DFT results

[r2SCAN] amorphous InGaZnO4 generated with a cooling rate of 3 K/ps, Ga atom (bonded to 4 O; 3.15 Å from the defect) at an O vacancy (charge +2; the missing O was bonded to 2 In and 1 Ga; nearest metals In at 2.5 Å, In at 2.6 Å, Ga at 2.6 Å, Ga at 3.2 Å and Zn at 3.2 Å) (remark: such values missed their lab check; a learned potential made the glass): quadrupole interaction constant C_Q of the ⁷¹Ga nucleus = 14.1 MHz, EFG asymmetry parameter η = 0.60